Computed values

m-ZrO2, V(O)-Sr(Zr) complex, charge +1, spin 1/2, on the O site with 3 Zr at a mean 2.09 Å, about C1 symmetry, nucleus: Zr with 7 O at 2.03 to 2.26 Å, 2.17 Å from the atom with the most spin / DD-PBE0 on HSE06 geometries (remark: this charge is never the stable one; the isotropic part lacks core polarization) / ⁹¹Zr anisotropic hyperfine coupling constant b (A∥ = a + 2b): -2.59 MHz